DFT results

| Formula | Space group | System | Method | Remark | E_vac − E_F [eV] |
|---|---|---|---|---|---|
| orthorhombic Cu2GeSe3(010) surface | - | 5.8 Å film | DFT-r2SCAN | - | 4.89 |
| InGa4Al(110) surface | C2/m, no. 12 | 11.8 Å film | DFT (LDA) | - | 4.49 |
| Co3Al4 | R-3m | (10-11) surface, 3.4 Å film | r2SCAN+rVV10 | - | 4.10 |
| Y3Ni2AuIn3(10-10) surface | P-62m, no. 189 | 13.0 Å film | vdW-DF2 | - | 3.78 |
| NiTa2S6 | - | neutral vacancy on the S sublattice (next to 1 Ni) in a sheet, 27-atom cell | DFT-PBEsol | - | 5.37 |
| Pd2B(010) surface | Pnnm, no. 58 | 10.2 Å film | DFT-PBEsol | - | 4.65 |
| MgRuNiAl(110) surface | F-43m, no. 216 | 16.8 Å film | DFT-r2SCAN | - | 4.39 |
| Ba3Al2GeSi | - | slab model of the (100) surface, about 11 Å thick (on the ordered crystal's own axes), with Mg for the outermost Al | DFT-HSE06 | - | 2.97 |
| LaO(001) surface | I-43m, no. 217 | 11.1 Å film | DFT-r2SCAN | - | 2.38 |
| MgCu5(10-10) surface | R32, no. 155 | 7.8 Å film | r2SCAN+rVV10 | - | 4.12 |
| ordered HfS1.4Se0.6 | - | substitutional Br impurity at the S site (site 6 of 7) in a sheet, 1 in 14 | r2SCAN+rVV10 | doubtful | 4.88 |
| BaLaNi2As2(11-20) surface | P-3m1, no. 164 | 4.1 Å film | DFT-PBEsol | - | 3.50 |
| Ni2AgIn2(0001) surface | P-3m1, no. 164 | 10.4 Å film | HISS | - | 4.24 |
| TaW3Mo8(001) surface | Immm, no. 71 | 4.7 Å film | MS-B86bl | - | 3.70 |
| Sr2TcO4 | I4/mmm | (001) surface, 19.2 Å film | DFT (LDA) | - | 2.33 |
| BaPd2Al5(010) surface | Immm, no. 71 | 7.3 Å film | r2SCAN+SOC | - | 3.54 |
| MgPt2In | I4/mmm | (100) surface, 8.3 Å film | DFT-PBEsol | - | 4.25 |
| Sr2Ag2In(100) surface | C2/c, no. 15 | 10.2 Å film | DFT-r2SCAN | - | 2.49 |
| Sc3Pt2In(101) surface | P4/mmm, no. 123 | 6.3 Å film | DFT-r2SCAN | - | 3.87 |
| NbAu4(101) surface | I4/m, no. 87 | 10.5 Å film | WC | - | 5.10 |
| Ag2CuZn3(010) surface | Cmmm, no. 65 | 6.3 Å film | WC | - | 4.34 |
| LaMn3Ge2(10-10) surface | P63/mmc, no. 194 | 10.5 Å film | DFT-PBEsol | doubtful | 4.23 |
| VCr2Mn3(101) surface | P4/mmm, no. 123 | 8.0 Å film | BEEF-vdW | - | 4.25 |
| Pt2AuZn3(110) surface | P4/mmm, no. 123 | 8.0 Å film | r2SCAN+SOC | - | 4.83 |
| Ca3Sn(0001) surface | P63/m, no. 176 | 11.0 Å film | HSEsol | - | 3.14 |
| ordered Hf0.5Ti1.5P(100) surface | I4mm, no. 107 | 5.4 Å film | r2SCAN+SOC | - | 3.73 |
| Mn5Ge(100) surface | Cmmm, no. 65 | 5.6 Å film | DFT-r2SCAN | doubtful | 4.44 |
| Ba5Mg4In4 | C2/m | (101) surface, 9.4 Å film | AM05 | doubtful: the cells may differ in a second way, such as a distortion that only some of them made, so their differences needn't come from the stated change | 1.20 |
| ZnAl(100) surface | P4/nmm, no. 129 | 7.0 Å film | DFT-HSE06 | - | 3.85 |
| HfIr2In(100) surface | I4/mmm, no. 139 | 4.3 Å film | DFT-r2SCAN | - | 4.34 |
| YScIrZn | - | slab model of the (110) surface, about 10 Å thick | DFT-r2SCAN | - | 3.37 |
| LaPdHg(10-10) surface | P-62m, no. 189 | 13.4 Å film | SCAN+rVV10 | - | 3.17 |